formula & symmetry & case & method & isomer shift at Sb nuclei (InSb standard) [mm/s] & antimony nuclear quadrupole coupling e²Qq [mm/s] & principal component of the electric field gradient at the antimony site [×10²¹ V/m²] & asymmetry parameter η of the Sb EFG tensor \\
\hline
tetragonal Pd9CuSb2 & P4/mmm, tetragonal & 121Sb Mössbauer spectrum & r²SCAN & 0.57 & 0.72 & -1.64 & 0.00 \\
Li3SbS3 & Pna21 & 121Sb Mössbauer spectrum & r²SCAN & -3.70 & 11.23 & -25.6 & 0.11 \\